Calculated properties

According to DFT (PBE), Ag substituting for Ca in CaF2 [Pnma] (1 in 8) has a net spin moment of the cell of 1 μB and a largest spin moment on one atom of 0.545 μB.
At the DFT (PBEsol) level, the neutral Mg vacancy (VMg) (site 1 of 2) in trigonal Mg2CdZn3Se6 (magnesium cadmium zinc selenide) [P3m1] (36-atom cell) shows a mean outward shift of the defect site's first shell of neighbours of -0.207 Å and a largest shift of a host atom of 0.228 Å.
According to DFT (PBEsol), a neutral native O interstitial (O_i) in rutile-type ruthenium(IV) oxide (24-atom cell) has a density of states within about 0.4 eV of the Fermi level of 0.628 states/eV per atom.
At the DFT (PBEsol) level, tetragonal Sn5Si2Ge [I-42m] shows a density of 5.138 g/cm³, a mean distance to the nearest neighbour of 2.646 Å, a lattice constant a of 6.156 Å, a lattice constant c of 12.32 Å, a mean distance from Ge to its 4 nearest neighbours of 2.635 Å and a mean distance from Sn to its 4 nearest neighbours of 2.693 Å.
According to r2SCAN+rVV10, a neutral Sb antisite on the Bi site (SbBi) (next to 1 Se and 5 Te) in a sheet of Bi3SbSeSTe4 (20-atom cell) (remark: doubtful) has an ionization energy of 5.34 eV.
At the MACE-MPA-0 (machine-learned potential) level, a neutral As antisite on the Sb site (AsSb) (site 1 of 2) in monoclinic Ga5P2AsSb2 [Cm] (30-atom cell, from the pure elements) shows a formation energy of -0.43 eV.
According to PET-MAD-S 1.6 (machine-learned potential), the (100) surface of SrLaBi [I4/mmm] (9.8 Å film) has a surface energy of 0.67 J/m2.
At the DFT (r2SCAN) level, the neutral W vacancy (VW) (next to 2 S and 4 Se) in orthorhombic WNbSSe3 [Pmm2] (24-atom cell) shows a density of states within about 0.4 eV of the Fermi level of 0.428 states/eV per atom.
At the DFT (PBE) level, Ti substituting for Si (site 1 of 2) in HfZrSi2O8 [I-4m2] (1 in 6) (remark: doubtful: it includes the strain energy of another functional's geometry) shows a substitution energy of -0.03 eV.
According to DFT (r2SCAN), a neutral vacancy (VAs) in orthorhombic arsenic (24-atom cell) has a density of states within about 0.4 eV of the Fermi level of 0.195 states/eV per atom.
At the optB86b-vdW level, a neutral native Mn interstitial (Mn_i) in rhombohedral MnZrO3 (manganese zirconium oxide) [R-3] (40-atom cell, from the pure elements) (remark: doubtful: it includes the strain energy of another functional's geometry) shows a formation energy of 4.35 eV.
According to DFT (PBEsol), monoclinic SnSiGe2O8 [C2] has a formation energy of -1.87 eV/atom.
At the DFT-LDA level, the (010) surface of InGa3AsPSb2 [Cm] (4.2 Å film) shows an electron affinity of 3.80 eV.
At the MEAM (force field) level, rhombohedral silicon carbide(11-20) surface [R-3m] (10.8 Å film) shows a surface energy of 3.39 J/m2. Experiment gives SiC (hexagonal, P63mc) a mean surface energy of 3 J/m².
At the DFT (PBEsol) level, pyrite-type platinum dibismuthide(001) surface (10.1 Å film) shows a work function of 4.07 eV.
At the DFT (PBEsol) level, In5As4Sb [I-4m2] shows a lowest optical phonon at the zone centre (negative if imaginary) of 37.38 cm⁻¹.
At the HSE03 level, beta-silicon nitride shows a calculated widest gap near the Fermi level of 5.516 eV and a calculated gap between filled and empty levels of 5.516 eV. Measurements on Si3N4 (amorphous) find a band gap of 5.0 eV (298 K).
At the DFT (PBE) level, trigonal MgCdZnO3 (magnesium cadmium zinc oxide) [P3m1] (remark: doubtful) shows a hole mass (harmonic mean over directions) of 1.115 m_e.
At the PW91 level, Pd3BiSbSe2 [C2/m] shows a density of states within about 0.4 eV of the Fermi level of 0.343 states/eV per atom.
According to DFT (r2SCAN), HfTi2C3 [P-3m1] has a density of states within about 0.4 eV of the Fermi level of 0.132 states/eV per atom.
According to DFT (r2SCAN), a neutral H interstitial in YSc2Ga2N5 [R-3m] (30-atom cell, from the pure elements) has a formation energy of 1.24 eV.
According to vdW-DF-cx, the (001) surface plane of orthorhombic TaNb2C3 (tantalum niobium carbide) [Immm] (9.5 Å film) has a calculated band gap of 0.00 eV.
According to PET-OMat-S (machine-learned potential), tetragonal intermetallic Ca2Pb3Sn3 [P-4m2] has a volume of 28.8 Å³/atom.
At the DFT (PBE) level, Zn substituting for Ga in In2GaAlO6 [R3] (1 in 4) shows a lattice constant a of 5.276 Å, a lattice constant c of 13.88 Å, a mean distance from the doped site to its 6 nearest neighbours of 2.143 Å and a change in volume per atom of 1.001 %.